Calculated properties

r²SCAN gives Y₂CoSn₄ [Amm2, #38] a computed band gap of 0.00 eV. r2SCAN+rVV10 predicts that Cu₂InGaTe₄ [I4̄, #82] has a mean Bader basin volume (Cu) of 17.0 Å³, a mean Bader basin volume (In) of 24.1 Å³, a mean Bader basin volume (Ga) of 18.4 Å³ and a mean Bader basin volume (Te) of 37.5 Å³. HSE06 predicts that Nd(SH)₂Cl [P2₁/m, #11] (remark: 4f levels left out) has a computed least direct gap of 3.59 eV. r²SCAN predicts that Li4CrWPo2O12 [P1] has a mean Bader basin volume (Li) of 3.0 Å³, a mean Bader basin volume (Cr) of 6.3 Å³, a mean Bader basin volume (W) of 8.9 Å³, a mean Bader basin volume (Po) of 17.5 Å³ and a mean Bader basin volume (O) of 14.1 Å³. r²SCAN predicts that TiPdAs [P-62m] has a mean Bader charge (Ti) of 1.41 e, a mean Bader charge (Pd) of -0.54 e and a mean Bader charge (As) of -0.87 e. r²SCAN gives InNbTeO₅(TeO₃) [Pca2₁, #29] a mean Bader charge (In) of 2.05 e, a mean Bader charge (Nb) of 2.88 e, a mean Bader charge (Te) of 2.44 e and a mean Bader charge (O) of -1.23 e. r2SCAN+rVV10 gives FrCaI₃ [P6₃/mmc, #194] a mean electron mass of 0.75 electron masses. r2SCAN shifted to the HSE06 gap predicts that tetragonal SrC₂ has a refractive index at long wavelengths of 1.85, an electronic permittivity of 3.42, a refractive index at 589 nm of 1.90, a birefringence at long wavelengths of 0.251, a birefringence at 589 nm of 0.290 and a Abbe number of 25. r2SCAN+rVV10 gives CuZnCr₄Te₈ [F4̄3m, #216] a field gradient Vzz (Cu) of 0.00 ×10²¹ V/m², a field gradient Vzz (Zn) of 0.00 ×10²¹ V/m², a field gradient Vzz (Cr) of -0.59 ×10²¹ V/m², a field gradient's asymmetry (Cr) of 0.00, a quadrupole coupling size (Cr) of 2.13 MHz and a highest NQR line (Cr) of 1.06 MHz. r²SCAN gives ordered Zr₀.₇₅Ti₀.₂₅Zn₂ [P3m1, #156] a net moment of 0.39 μB per atom. r²SCAN gives SmRhBi [Pnma, #62] (remark: metallic, and in good metals electrons carry most of the heat) an electronic thermal conductivity by Wiedemann Franz at 300 K of 11 W/(m K), a bulk over shear modulus of 3.10, a longitudinal sound speed of 3.65 km/s, a transverse sound speed of 1.73 km/s, a mean sound speed of 1.95 km/s, a Debye temperature of 204 K and a minimum lattice thermal conductivity of 0.49 W/(m K). HSE06 predicts that Rb₃U₂Ge₂O₁₁ [P2₁/c, #14] has a sizes of the largest moments within atomic spheres (U) of 0.84 μB.